First-principles data

At the TASK level, an O vacancy near the interface of m-HfO<sub>2</sub>(001) on a-SiO<sub>2</sub> (2.5 Å into the monoclinic HfO2 from interface 1) (remark: one site in one model; a metastable level in HSE06; the same calculation in HSE06 missed its lab check) shows a (+2/+1) charge transition level above the VBM of monoclinic HfO<sub>2</sub> of 3.42 eV and a (+1/0) charge transition level above the VBM of monoclinic HfO<sub>2</sub> of 3.27 eV.